Computed values

At the hybrid DFT (HSE06) level, HfSTe in F-43m shows a computed direct gap E_g,dir of 0.341 eV, a VRH shear modulus G of 23.22 GPa, a modulus of elasticity (Hill average) of 58.13 GPa, an elastic modulus C11 of 63.76 GPa, an elastic modulus C12 of 26.66 GPa and an elastic modulus C44 of 26.98 GPa.